{"compound": "InPd₄Sb₃", "space_group": "Imm2", "method": "DFT (PBEsol)", "remark": "without LO-TO splitting", "top zone-centre optical mode [cm-1]": 209}
{"compound": "CdInSbS", "space_group": "R3m", "system": "(11-20) surface, 11.0 Å film", "method": "r²SCAN+SOC", "remark": "doubtful: it includes the strain energy of another functional's geometry", "surface energy [J/m^2]": 0.32}
{"compound": "MgFe6Ge4", "space_group": "R-3m", "system": "(0001) surface, 13.0 Å film", "method": "PBEsol+DMFT", "largest long-lived d-shell local moment in the paramagnetic state [Bohr magnetons]": 1.950, "largest instantaneous d-shell magnetic moment [Bohr magnetons]": 2.434, "mass enhancement m*/m": 4.333}
{"compound": "Y₅Te(110) surface", "space_group": "P4/mmm", "system": "thickness t = 13.4 Å", "method": "rev-vdW-DF2", "density of states within about 0.2 eV of the Fermi energy [states/eV per atom]": 1.519}
{"compound": "YMnAlS4", "space_group": "Imma", "system": "neutral Al vacancy, 28-atom cell", "method": "PBEsol+DMFT", "remark": "not the ground state", "largest long-lived d-shell local moment in the paramagnetic state [Bohr magnetons]": 4.042, "largest instantaneous d-shell magnetic moment [Bohr magnetons]": 4.141}
{"compound": "SrTaF7", "space_group": "P21/m", "system": "(010) surface, 10.8 Å film", "method": "DFT (PBEsol)", "electron affinity [eV]": 3.86}
{"compound": "TaNi4Al5", "space_group": "P4/mmm", "system": "(110) surface, 4.0 Å film", "method": "r²SCAN+rVV10", "remark": "doubtful", "density of states within about 0.2 eV of the Fermi energy [states/eV per atom]": 0.541}
{"compound": "Zr₃C₂N", "space_group": "P3̄m1", "method": "SCAN+rVV10", "remark": "doubtful: it includes the strain energy of another functional's geometry", "E_f [eV atom⁻¹]": -1.44}
{"compound": "BaN3Cl", "space_group": "P21/m", "system": "(010) surface, 8.9 Å film", "method": "HISS", "remark": "doubtful: it includes the strain energy of another functional's geometry", "surface energy [J/m^2]": 0.31}
{"compound": "CaMg₅Sn₆(010) surface", "space_group": "C2/m", "system": "thickness t = 14.3 Å", "method": "rev-vdW-DF2", "density of states within about 0.2 eV of the Fermi energy [states/eV per atom]": 0.421}
{"compound": "Ru₂CoCu₂Al₅", "space_group": "P4mm", "system": "Ni at the Co position (NiCo), on 1 of 4 sublattice sites", "method": "DFT (PBEsol)", "substitutional energy [eV]": -0.18}
{"compound": "Au₃Ag₂Sn₃", "space_group": "P6₃/mcm", "method": "DFT (PBEsol)", "average volume per atom [Å³ per atom]": 20.8}
{"compound": "Sr₂TeH₂", "space_group": "I4/mmm", "system": "Se at the Te position (SeTe), on 1 of 9 sublattice sites", "method": "vdW-DF-cx", "remark": "doubtful: it includes the strain energy of another functional's geometry", "substitutional energy [eV]": -0.39}
{"compound": "Mn₂FeAs", "space_group": "F4̄3m", "system": "neutral vacant Mn site (VMn) (next to 4 Fe and 4 Mn), periodic cell with 32 atoms", "method": "optB88-vdW", "remark": "doubtful", "density of states within about 0.4 eV of the Fermi energy [states/eV per atom]": 0.700, "spin polarization ratio near the Fermi energy [%]": 61.04, "total spin moment per cell [Bohr magnetons]": 16.98, "maximum site-projected spin moment [Bohr magnetons]": 2.493}
{"compound": "Nb2WMo", "space_group": "Fm-3m", "system": "(110) surface, 4.5 Å film", "method": "r2SCAN meta-GGA", "density of states within about 0.2 eV of the Fermi energy [states/eV per atom]": 1.428}
{"compound": "K₂RbAuBr₂", "space_group": "Imm2", "method": "MACE-MPA-0 (machine-learned potential)", "Debye temperature derived from elastic moduli [K]": 131.7}